- cobalt disilicide (space group Fm-3m), stoichiometric composition: RPBE + transition-state theory with r2SCAN vibrations (remark: the same calculation in r2SCAN missed its lab check on diffusion in compounds; a lower path may exist) local Arrhenius slope at 300 °C, as an activation energy, of the net-transport (not tracer) diffusivity of Si 3.42 eV
- adsorbed BHBr2 on Mo(110): RPBE//rev-vdW-DF2 (remark: the same calculation in rev-vdW-DF2 missed its lab check; some starts fell apart, so it may be short-lived) adsorption energy (negative values indicate binding) -1.74 eV, ΔE_form with HBr, BH3 and H2 gases as the energy reference -3.17 eV
- uncovered (111) face of iridium, C atom (bonded to H and 2 C, and to Ir of the surface; one of 2 alike) of intact adsorbed Pt(MeCp)Me3, adsorbed at an areal density of 0.98/nm²: r2SCAN ΔSCF on r2SCAN+rVV10 geometries (remark: not checked against measurements) core-level C 1s binding-energy shift (relative to C bonded to H, 2 C and Pt in gaseous Pt(MeCp)Me3, 1.41, 1.43 and 2.33 Å from its heavy neighbours, after adding the adsorbate-free surface's work function) -0.81 eV, initial-state part of the C 1s shift (relative to C bonded to H, 2 C and Pt in gaseous Pt(MeCp)Me3, 1.41, 1.43 and 2.33 Å from its heavy neighbours, after adding the adsorbate-free surface's work function) 1.56 eV, final-state (screening) part of the C 1s shift (relative to C bonded to H, 2 C and Pt in gaseous Pt(MeCp)Me3, 1.41, 1.43 and 2.33 Å from its heavy neighbours, after adding the adsorbate-free surface's work function) -2.37 eV
- dichromium boride (space group I4/mcm), cell and coordinates from the r²SCAN meta-GGA: HSE06 hybrid DFT (remark: the lattice has imaginary phonons at 295 K in one or more functionals) G/A (ballistic) across (001) 0.965 ×10¹⁵ S/m², G/A (ballistic) across (100) 0.481 ×10¹⁵ S/m², G/A (ballistic) across (110) 0.481 ×10¹⁵ S/m², G/A (ballistic) across (101) 0.785 ×10¹⁵ S/m², G/A (ballistic) across (111) 0.695 ×10¹⁵ S/m²
- gaseous OsO4, name: osmium tetroxide: ωB97M-V//ωB97X-D3(BJ) (remark: not checked against measurements; unsure, as CCSD(T) disagrees) EA_vert 2.12 eV, vertical detachment energy (VDE) of the anion 2.92 eV
- the reaction Al(CH3)Cl* → AlCl* + CH3* on Al-terminated Al3Ti(110): rev-vdW-DF2 TS Al···C distance (bond cleavage) 2.56 Å, transition-state imaginary-mode wavenumber with immobile slab atoms, sign dropped 75 cm^-1, net atomic Bader charges summed over the adsorbate in the transition state -0.86 e, ZPE correction to the forward barrier -0.01 eV
- HfN/o-Hf0.5Zr0.5O2/HfN stack in short circuit ((001)-oriented Pca2_1 film, Hf-terminated (111) electrodes), 8 cation layers, ordered alloy, rock-salt HfN strained to match the film, abrupt interfaces, single domain, polarization referenced to cubic fluorite: PBEsol on r2SCAN+rVV10 geometries (remark: the same calculation in HSE06 missed its lab check; the electrode is strained by up to 5.3%; the film became distorted at an interface) E_C − E_F at the interface that the polarisation points away from 0.73 eV, n-type Schottky barrier with polarisation pointing towards the interface 0.44 eV, hole injection barrier at the electrode from which the polarization points away 3.28 eV, hole barrier Φ_h at the interface with positive bound polarization charge 3.57 eV
- 2H-aluminum nitride, Sn atom occupying an Al lattice site (SnAl), +1 charge state, 1 × 10²⁰ defects per cm³, excluding scattering by free carriers, isotropic average: PBEsol (partly with r2SCAN force constants) + T-matrix and Boltzmann transport (remark: the same calculation in r2SCAN missed its lab check on dopants that give free carriers; the defect's scattering is probably a little low) lattice thermal conductivity κ_L at 300 K for a boundary mean free path of 20 nm 28.5 W/(m K), lattice thermal conductivity κ_L at 300 K for a boundary mean free path of 100 nm 57.9 W/(m K), lattice thermal conductivity κ_L at 300 K for a boundary mean free path of 1000 nm 87.9 W/(m K)
- aqueous cleavage of the Hf-O bond of Hf(OH)3-OAl(OH)2(H2O) (a cluster model of doped or mixed HfO2) by HCl, 3 more waters included explicitly, 1 mol dm⁻³ etchant with its components already associated, metal first takes up the new ligand: LC-ωPBE-D3(BJ)/SMD//B3LYP-D4 (remark: this method missed its lab check; the metal has fewer neighbors than in many solids, so may react far more easily than its film; the metal may hold too few waters; ωB97M-V's barriers on metals are below measured ones; forms with a further bridge, which can be much lower, were left out) overall free-energy barrier ΔG‡ (25 °C, largest climb from the reactants or any earlier minimum) 60.7 kJ/mol, per-bond log10 TST rate (rate in s⁻¹) for 1 M preassociated etchant at T = 25 °C 2.2
- interstitial hydrogen in low-density amorphous InGaZnO4 (5.24 g/cm³), average over samples: DD-PBE0 (remark: a learned potential made the glass; the activation energy is too high, to judge by measurements) percolation barrier for migration, referenced to the deepest site, charge +1 1.38 eV
- gaseous RuCpMe(CO), name: carbonyl(cyclopentadienyl)(methyl)ruthenium: binary-encounter-Bethe (BEB) theory on Hartree-Fock orbitals with an ωB97M-V threshold (remark: not checked against measurements; Hartree-Fock's electronic state may differ from DFT's) Maxwellian electron-impact ionization rate coefficient at T_e = 2 eV 9e-16 m³/s, Maxwellian electron-impact ionization rate coefficient at T_e = 3 eV 5.6e-15 m³/s, Maxwellian electron-impact ionization rate coefficient at T_e = 5 eV 3.1e-14 m³/s, Maxwellian electron-impact ionization rate coefficient at T_e = 10 eV 1.5e-13 m³/s
- gaseous Mo(C2H4)(CO), name: carbonyl(ethylene)molybdenum: B2GP-PLYP-D3(BJ)//ωB97X-D3(BJ) (remark: not checked against measurements; a ground state's spin is unsure) ionisation energy (vertical) 6.97 eV, first adiabatic ionization energy 6.40 eV, EA_vert 0.57 eV, adiabatic EA 1.12 eV, vertical detachment energy (VDE) of the anion 0.95 eV
- gas-phase reaction SnCl2(py) → SnCl2 + pyridine, py: pyridine: PBE0-D3(BJ) Sn-N bond distance to the departing ligand in the reactant complex 2.356 Å, summed Wiberg-Mayer bond order to the departing ligand 0.42, relaxed force constant (1/compliance constant) of the scissile bond 77 N/m, q_Bader(LG), reactant (LG = leaving group) 0.12 e, ΔE_elec for dissociation into unrelaxed fragments 109 kJ/mol
- reaction Rh(CH2CHCH2)* + O* → Rh* + CH2CH(CH2)O* on Rh(211): optB88-vdW//rev-vdW-DF2 (remark: the same calculation in rev-vdW-DF2 missed its lab check) reaction barrier referenced to the separately adsorbed reactants 1.86 eV
- the gas-phase dissociation GeHBr → GeBr + H: B2GP-PLYP-D3(BJ)//ωB97X-D3(BJ) (remark: not checked against measurements) bond dissociation energy (BDE) at 0 K 2.68 eV
- reduction half-reaction [RuF2(H2O)4]⁺ + e⁻ → [RuF2(H2O)4] in water: r2SCAN-D4/SMD//B3LYP-D4 with 12 explicit outer waters (remark: the method's mean absolute error on like measurements is 0.30 V) E° vs SHE -0.62 V